Simulation summary

Sc2MnIr2NiAl2 (P-4m2) was studied in r²SCAN (remark: doubtful), where its density of states N(E) averaged over approximately EF ± 0.2 eV equals 0.528 states/eV per atom, its spin polarization near EF equals -14.14 %, its arithmetic mean of the Voigt and Reuss shear moduli equals 60.30 GPa, its polycrystalline Young's modulus (Hill) equals 159.6 GPa, its C11 equals 251.7 GPa and its C12 equals 59.36 GPa.

Within PBEsol+SOC, LaNi4Ag (F-43m) (on the lattice of LaPt4Ag) is found to have a density of states N(E) averaged over approximately EF ± 0.2 eV of 1.338 states/eV per atom, a largest atomic spin magnetic moment of 0.378 Bohr magnetons and a largest single-atom μ_orb (magnitude) of 0.055 Bohr magnetons.